DFT results

aqueous deprotonation step [BF(OH)3]⁻ → [BOF(OH)2]²⁻ + H⁺
functional: ωB97M-V/SMD//B3LYP-D4 with 12 explicit outer waters plus a DLPNO-CCSD(T) correction found without them
remark: the same calculation in ωB97M-V/SMD missed its lab check; the method's mean absolute error on like measurements is 1.9 log units
pKa at 25 °C: 18.7

aqueous deprotonation step [WO2(HPO4)(OH)(H2O)2]⁻ → [WO2(HPO4)(OH)2(H2O)]²⁻ + H⁺, ligand, in any protonation state: phosphate
functional: ωB97M-V/SMD//B3LYP-D4 with 12 explicit outer waters
remark: this method missed its lab check; the method's mean absolute error on like measurements is 1.6 log units
pKa at 25 °C: 3.9
standard Gibbs energy of reaction at 25 °C: 22.2 kJ/mol

ionization equilibrium [PbF(H2O)3]⁺ ⇌ H⁺ + [PbF(OH)(H2O)2] in aqueous media
functional: PBE0-D3(BJ)/SMD//B3LYP-D4 with no outer waters and a literature proton hydration energy
remark: the same calculation in ωB97M-V/SMD missed its lab check; the method's mean absolute error on like measurements is 4.1 log units
pKa at 25 °C: 10.0

the aqueous equilibrium [Mn(NH3)2(H2O)4]²⁺ ⇌ [Mn(NH3)2(OH)(H2O)2]⁺ + H2O + H⁺
functional: ωB97M-V/SMD//B3LYP-D4 with no outer waters and a literature proton hydration energy
remark: this method missed its lab check; the method's mean absolute error on like measurements is 4.1 log units
pKa at 25 °C: 10.8
standard Gibbs energy of reaction at 25 °C: 61.8 kJ/mol

the aqueous equilibrium C6H8NO6⁻ ⇌ C6H7NO6²⁻ + H⁺, ligand, in any protonation state: nitrilotriacetate
functional: PBE0-D3(BJ)/SMD//B3LYP-D4 with no outer waters and a literature proton hydration energy
remark: the same calculation in ωB97M-V/SMD missed its lab check; the method's mean absolute error on like measurements is 3.8 log units
pKa at 25 °C: 5.1

[TiO(C2H5NO2)(H2O)4]2+ = [Ti(C2H5NO2)(OH)3(H2O)2]+ + H+ (aqueous), ligand, in any protonation state: glycinate
functional: r2SCAN-D4/SMD//B3LYP-D4 with no outer waters and a literature proton hydration energy
remark: the same calculation in ωB97M-V/SMD missed its lab check; the method's mean absolute error on like measurements is 4.0 log units
pKa at 25 °C: -5.1

aqueous deprotonation step [Ni(C2H5O7P2)(H2O)4]⁻ → [Ni(C2H4O7P2)(H2O)4]²⁻ + H⁺, ligand, in any protonation state: 1-hydroxyethane-1,1-diphosphonate
functional: ωB97M-V/C-PCM//B3LYP-D4 with no outer waters and a literature proton hydration energy
remark: the same calculation in ωB97M-V/SMD missed its lab check
pKa at 25 °C: 12.8

formation of the [ZrCl3(OH)2(H2O)]⁻ anion by H⁺ release from aqueous [ZrCl3(OH)(H2O)2]
functional: ωB97M-V/SMD//B3LYP-D4 with no outer waters and a literature proton hydration energy
remark: this method missed its lab check; the method's mean absolute error on like measurements is 4.1 log units
pKa at 25 °C: -0.7
standard Gibbs energy of reaction at 25 °C: -4.1 kJ/mol

formation of neutral [Co(C3H2O4)(H2O)4] plus H2O and H⁺ from the [Co(C3H3O4)(H2O)5]⁺ cation in water, ligand, in any protonation state: malonate
functional: PBE0-D3(BJ)/SMD//B3LYP-D4 with no outer waters and a literature proton hydration energy
remark: the same calculation in ωB97M-V/SMD missed its lab check; the method's mean absolute error on like measurements is 4.1 log units
pKa at 25 °C: 4.4

ionization equilibrium [Al(OH)2(H2O)3]⁺ ⇌ H⁺ + [Al(OH)3(H2O)2] in aqueous media
functional: ωB97M-V/SMD//B3LYP-D4 with 12 explicit outer waters plus a DLPNO-CCSD(T) correction found without them
remark: the same calculation in ωB97M-V/SMD missed its lab check; the method's mean absolute error on like measurements is 1.9 log units
pKa at 25 °C: 5.9

[TiF(OH)(H2O)4]2+ = [TiOF(H2O)4]+ + H+ (aqueous)
functional: LC-ωPBE-D3(BJ)/SMD//B3LYP-D4 with no outer waters and a literature proton hydration energy
remark: the same calculation in ωB97M-V/SMD missed its lab check; the method's mean absolute error on like measurements is 4.1 log units
pKa at 25 °C: -7.0

the aqueous equilibrium [Cd(NO3)(H2O)5]⁺ ⇌ [Cd(NO3)(OH)(H2O)4] + H⁺, ligand, in any protonation state: nitrate
functional: PBE0-D3(BJ)/SMD//B3LYP-D4 with 12 explicit outer waters
remark: the same calculation in ωB97M-V/SMD missed its lab check; the method's mean absolute error on like measurements is 2.2 log units; a species may have a lower form
pKa at 25 °C: 8.0